Simulation summary

crystal, symmetry, system, functional, electron band mass [m0]
InSc3O6, "Cm, monoclinic", (010)-plane biaxial strain: +2.4%, PBE, 0.59